Computed values

2×1-reconstructed (100) face of silicon with each row consisting of identically oriented OH–Si–Si–H dimers, band of the symmetric Si-C stretch of CH3 bonded to Si (mixed with the symmetric Si-O stretch of O bonded to two Si; rock of CH3 bonded to Si; one mode per cell) at the reacting site after the step O-H* + SiMe3(NMe2) → O-SiMe3* + HNMe2, 1.2 nm² cell by DFT (PBEsol) (remark: not checked against measurements; the product may have lower forms; rough, from few k-points) => sum of the two in-plane components of the infrared intensity per cell 2.8 km/mol
SiO₂(101) (α-cristobalite, 4.9 single silanols/nm²), band of the Si-O stretch of OH bonded to Hf and Si (mixed with the motion of the slab's own bonds; one mode per cell) at the reacting site after the step O-HfCl3* + NH3 → O-HfCl2(NH2)* + HCl (earlier: HfCl4 binds at O-H and loses Cl as HCl), 1.6 nm² cell by rev-vdW-DF2 (remark: not checked against measurements; the product may have lower forms) => infrared band strength per cell for out-of-plane polarisation 59 km/mol